- CoRh2Zn [Fm-3m, no. 225]: OFR2 formation energy -0.10 eV/atom
- monoclinic AlNbO4: r²SCAN formation energy -3.09 eV/atom
- NaLa4AgO8 [Pmna]: r²SCAN formation energy -2.91 eV/atom
- AgZn4S4Cl [P213]: r²SCAN+rVV10 formation energy -0.85 eV/atom
- Sr4RuO6 [R-3c, no. 167]: r²SCAN formation energy -2.59 eV/atom
- LaVO4 [P21/c, no. 14]: r²SCAN formation energy -3.28 eV/atom
- Ca19Pb3HgSn6As8Se16 [R-3m, no. 166]: r²SCAN+rVV10 formation energy -1.57 eV/atom
- Ta3Ir12Ge2 [C222]: GGA-PBEsol formation energy -0.50 eV/atom
- AgPSF2 [P21/c, no. 14]: r²SCAN formation energy -1.41 eV/atom
- LiCa3Fe12Ti16O48 [Fmm2, no. 42]: r²SCAN+U formation energy -2.73 eV/atom
- Ca2TiO3 [P63/mmc, no. 194]: r²SCAN formation energy -2.93 eV/atom
- 3R-AgScO2: r²SCAN formation energy -2.51 eV/atom
- Ti2Ta5W2Hg2B16 [R-3m, no. 166]: r²SCAN formation energy -0.63 eV/atom
- MnVW4Se12 [P-6]: r²SCAN+rVV10 formation energy -0.62 eV/atom
- CaY2Te4 [R-3m]: r²SCAN+rVV10 formation energy -1.70 eV/atom
- Th5Be4Ga2Ge2Si3 [P3m1]: r²SCAN formation energy -0.63 eV/atom
- Zn7Be15Ga2Te24 [P1, no. 1]: r²SCANh formation energy -0.48 eV/atom
- SrCa2GeI2 [Fddd, no. 70]: r²SCAN+rVV10 formation energy -1.31 eV/atom
- TaWTcC2N [Pmm2, no. 25]: r²SCAN formation energy -0.46 eV/atom
- CsLaRh4Si4 [P4/mmm]: r²SCAN formation energy -0.84 eV/atom
- Ce4Ni3N7 [Immm, no. 71]: r²SCAN+rVV10 formation energy -1.17 eV/atom
- LaRh2Al3 [P6/mmm, no. 191]: r²SCAN formation energy -0.86 eV/atom
- ZnGa2AlGeN5 [P1, no. 1]: r²SCANh formation energy -0.70 eV/atom
- Cs2MgO2 [Ibam]: r²SCAN formation energy -1.80 eV/atom